Crystal & Space group & Theory & Result \\
\hline
YTa2B6 & P6/mmm & r²SCAN & electrons per atom (filled shells, Y 4d) 2.4; band centre from the Fermi level (filled shells, Y 4d) -4.73 eV; electrons per atom (filled shells, Ta 5d) 3.8; band centre from the Fermi level (filled shells, Ta 5d) -4.31 eV; electrons per atom (filled shells, B 2p) 2.5; band centre from the Fermi level (filled shells, B 2p) -5.64 eV \\
Mg3FeAl12Si4O24(BO3)4 & Pm & r²SCAN+U & electrons per atom (filled shells, B 2p) 1.1; band centre from the valence band top (filled shells, B 2p) -7.01 eV; electrons per atom (filled shells, O 2p) 5.2; band centre from the valence band top (filled shells, O 2p) -4.89 eV \\